| Compound | System | Theory | Remark | Effective correlation energy U_eff at charge state +1 [eV] |
|---|---|---|---|---|
| an O vacancy near the interface of amorphous Al2O3 on monolayer WSe2 | 1.7 Å into the amorphous Al2O3 from interface 1, at a site bonded to 3 Al | HSE06+D3(BJ) | one site in one model; not converged with the cell's size; a lower structure may be missing; this method missed its lab check | -0.45 |